Computed values

tetragonal Cr₃Mn₂ in I4/mmm, (215) slab
functional: r²SCAN+rVV10
E_surf: 2.4 J/m^2

cubic NiPd₆Sb in Fm3̄m
functional: r²SCAN
net spin moment: 0.0 μB/atom